Simulation summary

| formula | system | method | remark | initial-state chemical shift of the In 1s binding energy from its mean in the defect-free film [eV] | initial-state contribution to the In 1s binding energy shift, referenced to the same atom with no defect present [eV] |
|---|---|---|---|---|---|
| amorphous In-Ga-Zn oxide (In:Ga:Zn = 3:1:2) | In atom (bonded to 5 O; to 6 O without the defect; 2.54 Å from the defect) at an O vacancy holding one H (charge +1; as H on metal; the missing O was bonded to 4 In; nearest metals In at 2.1 Å, In at 2.3 Å, In at 2.3 Å, In at 2.5 Å and Ga at 3.5 Å) | r2SCAN meta-GGA | not checked against measurements; a learned potential made the glass; without the cell's charged background, about 0.2 eV higher per unit of positive charge; with the core hole its sign may differ | 0.38 | 0.37 |
| In-Ga-Zn oxide (amorphous, 4:2:3 metal atomic ratio) | In atom (bonded to 5 O; 3.12 Å from the defect) at interstitial H (charge +1; as a hydroxyl; nearest metals Zn at 2.3 Å, In at 2.4 Å, Ga at 2.5 Å, Zn at 2.7 Å and In at 3.0 Å) | r2SCAN meta-GGA | not checked against measurements; a learned potential made the glass; includes a lasting rearrangement of the glass; without the cell's charged background, about 0.2 eV higher per unit of positive charge; with the core hole its sign may differ | -0.16 | -0.05 |
| amorphous InGaZnO4 of low density (5.24 g/cm³) | In atom (bonded to 5 O; 3.40 Å from the defect) at an O vacancy holding one H (charge +1; as H on metal; the missing O was bonded to 2 In and 1 Ga; nearest metals Ga at 1.8 Å, In at 2.3 Å, In at 2.4 Å, Ga at 3.3 Å and In at 3.4 Å) | r2SCAN meta-GGA | not checked against measurements; a learned potential made the glass; without the cell's charged background, about 0.2 eV higher per unit of positive charge; with the core hole its sign may differ | 0.44 | 0.16 |
| In-Ga-Zn oxide (amorphous, 2:1:2 metal atomic ratio) | In atom (neighbours O at 2.03, 2.04, 2.10, 2.22 and 2.53 Å; nearest metal Zn at 3.04 Å; 2.27 Å from the defect) at an O vacancy (charge +2; the missing O was bonded to 2 In and 2 Zn; nearest metals Zn at 1.8 Å, In at 2.3 Å, Zn at 2.9 Å, In at 2.9 Å and Zn at 3.2 Å) | r2SCAN meta-GGA | not checked against measurements; a learned potential made the glass; without the cell's charged background, about 0.2 eV higher per unit of positive charge; with the core hole its sign may differ | 0.23 | 0.56 |
| In-Ga-Zn oxide (amorphous, 4:1:1 metal atomic ratio) | In atom (bonded to 6 O; 2.74 Å from the defect) at interstitial H (charge +1; as a hydroxyl; nearest metals Zn at 2.2 Å, Zn at 2.3 Å, In at 2.7 Å, In at 2.7 Å and In at 2.8 Å) | r2SCAN meta-GGA | not checked against measurements; a learned potential made the glass; includes a lasting rearrangement of the glass; without the cell's charged background, about 0.2 eV higher per unit of positive charge; with the core hole its sign may differ | 0.55 | 0.12 |
| In-Ga-Zn oxide (amorphous, 2:1:1 metal atomic ratio) | In atom (neighbours O at 2.03, 2.05, 2.07, 2.19 and 2.52 Å; nearest metal Ga at 3.07 Å; 3.07 Å from the defect) at interstitial H (charge +1; as a hydroxyl; nearest metals Zn at 2.5 Å, In at 2.5 Å, In at 2.6 Å, Ga at 2.7 Å and In at 3.1 Å) | r2SCAN meta-GGA | not checked against measurements; a learned potential made the glass; without the cell's charged background, about 0.2 eV higher per unit of positive charge; with the core hole its sign may differ | 0.46 | 0.31 |
| In-Ga-Zn oxide (amorphous, 2:1:3 metal atomic ratio) | In atom (neighbours O at 2.15, 2.15, 2.21 and 2.28 Å; H at 1.75 Å; nearest metal Zn at 2.87 Å; 1.75 Å from the defect) at interstitial H (charge -1; as H on metal; nearest metals In at 1.8 Å, In at 2.5 Å, In at 2.9 Å, In at 3.2 Å and Zn at 3.3 Å) | r2SCAN meta-GGA | not checked against measurements; a learned potential made the glass; usually not the lowest form at this charge; without the cell's charged background, about 0.2 eV higher per unit of positive charge; with the core hole its sign may differ | 0.11 | 0.10 |
| In-Ga-Zn oxide (amorphous, 10:1:1 metal atomic ratio) | In atom (bonded to 6 O; 3.42 Å from the defect) at an O vacancy holding one H (charge +1; as H on metal; the missing O was bonded to 4 In; nearest metals In at 2.2 Å, In at 2.2 Å, In at 2.3 Å, In at 2.3 Å and In at 3.4 Å) | r2SCAN meta-GGA | not checked against measurements; a learned potential made the glass; without the cell's charged background, about 0.2 eV higher per unit of positive charge; with the core hole its sign may differ | 0.14 | 0.02 |
| In$_{2}$O$_{3}$ (amorphous) | In atom (bonded to 5 O; to 6 O without the defect; 2.69 Å from the defect) at an O vacancy (charge +2; the missing O was bonded to 3 In; nearest metals In at 2.5 Å, In at 2.7 Å, In at 2.8 Å, In at 2.9 Å and In at 3.6 Å) | r2SCAN meta-GGA | not checked against measurements; a learned potential made the glass; without the cell's charged background, about 0.2 eV higher per unit of positive charge; with the core hole its sign may differ | 0.07 | 0.32 |
| amorphous InZnO_x (In/Zn = 1/1) | In atom (bonded to 5 O; to 6 O without the defect; 2.47 Å from the defect) at an O vacancy (charge +2; the missing O was bonded to 2 In and 2 Zn; nearest metals Zn at 2.3 Å, In at 2.5 Å, In at 2.7 Å, Zn at 3.1 Å and Zn at 3.2 Å) | r2SCAN meta-GGA | not checked against measurements; a learned potential made the glass; without the cell's charged background, about 0.2 eV higher per unit of positive charge; with the core hole its sign may differ | 0.51 | 0.39 |
| amorphous InGaO_x (In/Ga = 1/1) | In atom (bonded to 5 O and 1 H; to 6 O without the defect; 2.05 Å from the defect) at an O vacancy holding one H (charge +1; as H on metal; the missing O was bonded to 3 In and 1 Ga; nearest metals Ga at 1.8 Å, In at 2.3 Å, In at 2.4 Å, Ga at 3.2 Å and In at 3.3 Å) | r2SCAN meta-GGA | not checked against measurements; a learned potential made the glass; without the cell's charged background, about 0.2 eV higher per unit of positive charge; with the core hole its sign may differ | 0.42 | 0.24 |
| amorphous In-Ga oxide (In:Ga = 3:1) | In atom (bonded to 6 O; 3.94 Å from the defect) at interstitial H (charge +1; as a hydroxyl; nearest metals Ga at 2.3 Å, In at 2.6 Å, In at 2.8 Å, In at 3.0 Å and In at 3.0 Å) | r2SCAN meta-GGA | not checked against measurements; a learned potential made the glass; without the cell's charged background, about 0.2 eV higher per unit of positive charge; with the core hole its sign may differ | -0.46 | -0.24 |
| In-Ga-Zn oxide (amorphous, 1:2:1 metal atomic ratio) | In atom (bonded to 5 O; to 6 O without the defect; 2.79 Å from the defect) at interstitial H (charge -1; as a hydroxyl; nearest metals Ga at 2.3 Å, In at 2.5 Å, Ga at 2.6 Å, In at 2.8 Å and Ga at 2.9 Å) | r2SCAN meta-GGA | not checked against measurements; a learned potential made the glass; it may ionize in a larger cell; metals trap two of the electrons, and in HSE06 such forms are almost never as stable as charge +1; includes a lasting rearrangement of the glass; without the cell's charged background, about 0.2 eV higher per unit of positive charge; with the core hole its sign may differ | 0.30 | 0.01 |
| In-Ga-Zn oxide (amorphous, 5:1:3 metal atomic ratio) | In atom (bonded to 6 O; 2.73 Å from the defect) at an O vacancy holding two H (charge +2; as one H on metal and a hydroxyl; the missing O was bonded to 3 In and 1 Zn; nearest metals In at 2.0 Å, In at 2.5 Å, In at 2.6 Å, Zn at 2.6 Å and In at 3.6 Å) | r2SCAN meta-GGA | not checked against measurements; a learned potential made the glass; without the cell's charged background, about 0.2 eV higher per unit of positive charge; with the core hole its sign may differ | 0.09 | 0.30 |
| amorphous In-Ga oxide (In:Ga = 1:2) | In atom (bonded to 6 O; 3.71 Å from the defect) at interstitial H (charge -1; as a hydroxyl; nearest metals Ga at 2.4 Å, In at 2.5 Å, In at 2.8 Å, Ga at 2.9 Å and Ga at 3.0 Å) | r2SCAN meta-GGA | not checked against measurements; a learned potential made the glass; it may ionize in a larger cell; metals trap two of the electrons, and in HSE06 such forms are almost never as stable as charge +1; without the cell's charged background, about 0.2 eV higher per unit of positive charge; with the core hole its sign may differ | -0.90 | -0.16 |
| amorphous In-Zn oxide (In:Zn = 1:3) | In atom (bonded to 6 O; 3.89 Å from the defect) at an O vacancy (charge +2; the missing O was bonded to 1 In and 3 Zn; nearest metals Zn at 2.1 Å, In at 2.2 Å, Zn at 2.3 Å, Zn at 2.4 Å and In at 3.4 Å) | r2SCAN meta-GGA | not checked against measurements; a learned potential made the glass; includes a lasting rearrangement of the glass; without the cell's charged background, about 0.2 eV higher per unit of positive charge; with the core hole its sign may differ | -0.22 | -0.17 |
| In-Ga-Zn oxide (amorphous, 3:1:1 metal atomic ratio) | In atom (bonded to 5 O; to 6 O without the defect; 2.59 Å from the defect) at an O vacancy (charge 0; the missing O was bonded to 4 In; nearest metals In at 1.9 Å, In at 2.0 Å, In at 2.6 Å, In at 2.6 Å and In at 3.6 Å) | r2SCAN meta-GGA | not checked against measurements; a learned potential made the glass; with the core hole its sign may differ | 0.60 | 0.15 |
| amorphous InZnO_x (In/Zn = 1/2) | In atom (bonded to 5 O; to 6 O without the defect; 2.38 Å from the defect) at an O vacancy (charge +2; the missing O was bonded to 1 In and 3 Zn; nearest metals Zn at 2.0 Å, Zn at 2.2 Å, In at 2.4 Å, Zn at 2.7 Å and Zn at 3.3 Å) | r2SCAN meta-GGA | not checked against measurements; a learned potential made the glass; includes a lasting rearrangement of the glass; without the cell's charged background, about 0.2 eV higher per unit of positive charge; with the core hole its sign may differ | 0.19 | 0.10 |
| In-Ga-Zn oxide (amorphous, 5:1:6 metal atomic ratio) | In atom (bonded to 6 O; 2.71 Å from the defect) at an O vacancy holding one H (charge +1; as H on metal; the missing O was bonded to 2 In and 2 Zn; nearest metals Zn at 2.2 Å, In at 2.2 Å, Zn at 2.6 Å, Zn at 2.6 Å and In at 2.7 Å) | r2SCAN meta-GGA | not checked against measurements; a learned potential made the glass; without the cell's charged background, about 0.2 eV higher per unit of positive charge; with the core hole its sign may differ | 0.21 | 0.04 |
| In-Ga-Zn oxide (amorphous, 1:1:2 metal atomic ratio) | In atom (bonded to 6 O; 2.91 Å from the defect) at interstitial H (charge +1; as a hydroxyl; nearest metals Ga at 2.4 Å, Zn at 2.5 Å, Zn at 2.6 Å, Zn at 2.8 Å and Ga at 2.9 Å) | r2SCAN meta-GGA | not checked against measurements; a learned potential made the glass; without the cell's charged background, about 0.2 eV higher per unit of positive charge; with the core hole its sign may differ | 0.05 | 0.29 |